Q: What does r2SCAN, of the electrons alone, at long wavelengths give for MgIn2SnAs4 in No. 121?
A: The double refraction is 0.056 and the optical refractive index is 3.310.

Task: estimate the r2SCAN+rVV10 result for LiSc(SO4)2 in P-4.
Answer: calculated density 2.08 g/cm³, E_hull (compound itself excluded from the hull) 137 meV per atom and E_coh per atom 4.98 eV atom⁻¹

Q: What does r2SCAN+rVV10 give for Bi3O2S3 in No. 139?
A: The electron effective mass for density of states calculations is 1.14 mₑ, the lightest principal electron mass is 0.16 mₑ, the splitting between the lowest and next conduction bands at the conduction band minimum is 0.14 eV, the DOS effective mass m_d* for holes is 2.19 mₑ, the effective hole mass m_h* along the direction of smallest mass is 0.72 mₑ and the splitting between the top two valence bands at the VBM is 0.21 eV.

Q: What does r²SCAN give for Na12BeTe3F8 in I-43m?
A: The compression modulus is 37 GPa.

Q: What does r²SCAN give for AgZn3 in P63/mmc?
A: The calculated density is 8.50 g/cm³, the E_hull (compound itself excluded from the hull) is 14 meV per atom and the total DOS at the Fermi energy is 0.21 per eV per atom.

Q: What does r2SCAN+rVV10 give for NaSb3O4Cl2 in No. 38?
A: The net magnetic moment μ is 0.00 μB per atom.

Task: estimate the r2SCAN+rVV10 result for CaInI3 in No. 63.
Answer: calculated density 4.59 g/cm³, E_hull (compound itself excluded from the hull) 15 meV per atom and E_coh per atom 3.15 eV atom⁻¹

Task: estimate the HSE06 result for BaGe2As2 in No. 105.
Answer: calculated min. direct gap 0.89 eV

Task: estimate the r2SCAN+rVV10 result for NaSrGaH6 in P-31c.
Answer: volume 12.9 Å3/atom

Task: estimate the r2SCAN+rVV10 result for RbZn2Cl5 in P31m.
Answer: calculated density 3.14 g/cm³, E_hull (compound itself excluded from the hull) 5 meV per atom and E_coh per atom 3.01 eV atom⁻¹

Task: estimate the r²SCAN result for Lu2InGa3O9 in No. 185.
Answer: ΔH_f -2.63 eV atom⁻¹

Q: What does r2SCAN+rVV10 give for Ba7In2SbN2 in No. 65?
A: The volume is 33.4 Å3/atom.

Q: What does r2SCAN+rVV10 give for LiSbS2 in C2/c?
A: The net magnetic moment μ is 0.00 μB per atom.

Q: What does PBEsol give for NaPbBi2 in No. 123?
A: The PBEsol temperature derivative of pressure at constant volume and 300 K is 3.46 MPa/K and the (∂T/∂P)_S at room temperature from PBEsol is 16.9 K/GPa.

Q: What does HSE06 give for ScI2F in No. 71?
A: The calculated min. direct gap is 2.78 eV.

Task: estimate the r²SCAN result for Sc3IrC4 in No. 71.
Answer: calculated density 6.69 g/cm³, E_hull (compound itself excluded from the hull) -19 meV per atom, E_coh per atom 6.83 eV atom⁻¹ and total DOS at the Fermi energy 0.28 per eV per atom